Computed values

When the As–vacancy pair in diamond (carbon) (charge 0, spin 1/2, about C2h symmetry, nucleus: C with 4 C at 1.54 to 1.56 Å, 1.54 Å from the atom with the most spin, mean of 4 alike) is calculated with HSE, the ¹³C hyperfine A-tensor eigenvalue closest to zero is -4.62 MHz, the ¹³C hyperfine tensor eigenvalue with the second-largest absolute value is -6.48 MHz, the largest-magnitude principal value of the ¹³C hyperfine tensor is -6.90 MHz and the part of the ¹³C hyperfine constant a_iso due to core-electron spin polarization is 0.21 MHz.

When tetragonal (P42/nmc) HfO2 with La on 12.5% of the cation sites and Nb on 12.5% of the cation sites (stress-free, one quasi-random Hf24La4Nb4O64 cell) is calculated with r²SCAN (remark: not checked against measurements; the tetragonal cell is distorted, and is tetragonal only on average), the tr(ε∞)/3 is 4.80.

We ran transition-state theory on optB88-vdW//r2SCAN+rVV10 on tris(dimethylamino)(methyl)silane adsorbed on methylated amorphous SiO2 with 2.8 Si-CH3/nm² and 1.4 OH/nm² (model of SiOCH) (1.45 nm² cell, gas at 10 Pa) (remark: not checked against measurements; one patch of a glass that a learned potential made; the slab may have a lower form) and found that its log10(equilibrium coverage) of the molecularly adsorbed species at 250 °C, as a fraction of sites and with reactions neglected is -4.8.

When gaseous Hacnac (name: 4-methylamino-3-penten-2-one) is calculated with ωB97X-D3(BJ), the distance between bonded nitrogen and hydrogen atoms is 1.021 Å and the distance between bonded carbon and oxygen atoms is 1.243 Å.

We ran LDA on r2SCAN+rVV10 geometries on a short-circuited ZrN(111)/Al0.75Sc0.25N(0001)/ZrN(111) capacitor with a wurtzite film and N-terminated electrodes (8 cation planes thick, ordered alloy with zigzag chains of the rarer cation, rock-salt ZrN strained to fit the film, single domain) (remark: not checked against measurements; an electrode reconstructed; an interface reacted) and found that its out-of-plane electric field E_film (negative if opposed to the polarization P) is -2.8 MV/cm.

We ran ωB97M-V//ωB97X-D3(BJ) on the gas-phase fragmentation reaction [SnF2(NH2)]⁺ → [NH2]⁺ + SnF2 (remark: not checked against measurements; a structure keeps a stray imaginary mode) and found that its D(0 K) is 3.35 eV.

We ran B3LYP-D4/C-PCM on the aqueous etch step in which HF breaks the Si-N bond of Si(NH2)2-NH in silicon nitride modeled as the ring cluster Si(NH2)2NH(SiH2NH)3 (3 further explicit waters, etchant at 1 mol/L, associative path) (remark: this method missed its lab check; probably overstates the barrier, as another protonated group would leave first; ωB97M-V's Si-N barriers are far below those from measured etch rates) and found that its free-energy increase ΔG at 25 °C between the two states identified by ωB97M-V as setting the barrier is 53.8 kJ mol⁻¹.

When oxygen vacancy in amorphous In–Zn–O (In:Zn = 5:1) (mean over 8 sites with 3 In around the O site, Fermi level at the conduction band minimum, against ½O2) is calculated with HSE (remark: a learned potential made the glass; not checked against measurements), the energy required to form the defect in charge state +2 is 2.21 eV.